Simulation summary

HISS predicts that a Si dangling bond (backed by two N and one O) with added O near the interface of Si4O5N2 on Si(001) (in the amorphous Si4O5N2, 1.9 Å away from interface 1) (remark: one site in one model; the site was built around H, so may be tight; a lower structure may be missing; the passivant also bonds to other atoms; not checked against measurements) has a passivation reaction energy (negative if exothermic) exchanging atoms with O2 molecules (Fermi level at mid-gap of Si) of -3.52 eV and a passivation reaction energy (negative if exothermic) from H2O, releasing H2 (Fermi level at mid-gap of Si) of -0.77 eV.